Computed values

rock-salt PbSe (Fm-3m) by optB88-vdW => calculated band gap 0.49 eV [experiment: band gap 0.27 eV (cubic, 300 K)]
hexagonal lithium calcium phosphide LiCaP (P6̄2m) by rSCAN => harmonic average of the effective mass of holes over crystal directions 0.352 m_0